{"formula": "reaction Ru(chd)(CO)3* + O* → Ru(chd)(CO)2* + CO2* on Ru(10-15)", "case": "chd: 1,3-cyclohexadiene", "xc": "harmonic transition-state theory on optB88-vdW//rev-vdW-DF2", "remark": "the same calculation in rev-vdW-DF2 missed its lab check on barriers; the barrier may be far too high, as the path may not begin at the reactant's lowest pose; only an estimate, as no saddle converged", "base-10 logarithm of the per-site forward rate constant in s⁻¹ at 200 °C and unit coverages": -4.7, "base-10 logarithm of the per-site forward rate constant in s⁻¹ at 300 °C and unit coverages": -1.9, "base-10 logarithm of the per-site forward rate constant in s⁻¹ at 400 °C and unit coverages": 0.0, "300 °C reverse rate constant per site at unit coverages, log10(k/s⁻¹)": -4.4}
{"formula": "SiHF₃(a) → SiF₃(a) + H(a) on the Rh(100) facet", "xc": "harmonic transition-state theory on optB88-vdW//rev-vdW-DF2", "remark": "the same calculation in rev-vdW-DF2 missed its lab check on barriers; it probably has a faster way to split; no saddle was found on the path", "log10(k_f/s⁻¹) at 200 °C": 12.3, "log10(k_f/s⁻¹) at 300 °C": 12.5, "log10(k_f/s⁻¹) at 400 °C": 12.7, "300 °C reverse rate constant per site at unit coverages, log10(k/s⁻¹)": 1.4, "log10 of the reactive sticking probability at 300 °C": -0.5}
{"formula": "the reaction CH3CH(CH3)OH* → CH3CH(CH2)OH* + H* on Mo(110) precovered with 2.3 (EtCp) per nm²", "case": "1.75 nm² cell", "xc": "harmonic transition-state theory on rev-vdW-DF2", "remark": "this method missed its lab check on clean surfaces' barriers; may be too fast, as any rise to the separated fragments isn't counted", "log10(k_f/s⁻¹) at 200 °C": 3.1, "log10(k_f/s⁻¹) at 300 °C": 4.7, "log10(k_f/s⁻¹) at 400 °C": 5.9, "log10 γ (reaction probability per gas-phase collision with the surface, no blocking by the layer, 300 °C)": -7.7}